Calculated properties

rhombohedral Co2Cu5 (R-3m, #166); PET-OMat-S (machine-learned potential); bulk modulus: 156 GPa
rhombohedral NaLiCa2Br6 (R3, #146); PET-OMat-S (machine-learned potential); bulk modulus: 21 GPa
triclinic AlGaSSe2 (P1, #1); PET-OMat-S (machine-learned potential); bulk modulus: 27 GPa
tetragonal Pb2MgSi2O7 (P-421m, #113), constrained to the Ca2MgSi2O7 lattice; DFT (PBEsol); bulk modulus: 107 GPa